[MACE-MPA-0+D3(BJ) (machine-learned potential)] ilmenite-type ZnTiO3 [R-3], Si substituting for Zn, 1 in 8: substitution energy = -1.57 eV
[PET-OMat-S (machine-learned potential)] orthorhombic ordered AlAs0.875Sb0.125 [Pmm2, #25], point defect Hg_Al (site 6 of 6), 1 in 16: substitution energy = 1.50 eV
[rev-vdW-DF2] SrMgNiGa [R3m], Ba substituting for Sr, 1 in 8 (remark: doubtful: it includes the strain energy of another functional's geometry): substitution energy = 0.10 eV
[hybrid DFT (HSE06)] orthorhombic Zn2MgO3 [C222_1, #20], point defect Cu_Mg, 1 in 8 (remark: doubtful: it includes the strain energy of another functional's geometry): substitution energy = 4.66 eV
[DFT (PBEsol)] tetragonal In6Ir [P4/mmm, #123], point defect Cd_In (site 1 of 3), 1 in 24: substitution energy = 0.05 eV
[rev-vdW-DF2] monoclinic HfIn2Se3 [P2_1/m, #11], point defect Pb_In (6-fold site), 1 in 8 (remark: doubtful: it includes the strain energy of another functional's geometry): substitution energy = 0.46 eV
[TPSS] cubic NiPdSb [F-43m, #216], point defect Ge_Sb, 1 in 8 (remark: doubtful: it includes the strain energy of another functional's geometry): substitution energy = 0.41 eV
[MACE-MPA-0 (machine-learned potential)] trigonal Ta2Hf2CN3 [P-3m1, #164], point defect Mo_Ta, 1 in 8: substitution energy = 1.53 eV